Simulation summary

* zinc blende BP (space group F-43m): r²SCAN, Reuss's bound at 300 K bulk modulus 165 GPa; vs measured: bulk modulus = 173 GPa
* B1 LaSb: HSE06+D3 lattice constant a 6.416 Å; vs measured: a = 6.488 Å (NaCl type)
* Th3P4-type La₃Se₄: optB86b-vdW net moment 0.00 μB/atom
* YAlO3 (space group Pnma): B3LYP energy of formation -3.66 eV/atom; vs measured: formation enthalpy = -1813.4 kJ/mol (perovskite, 298 K)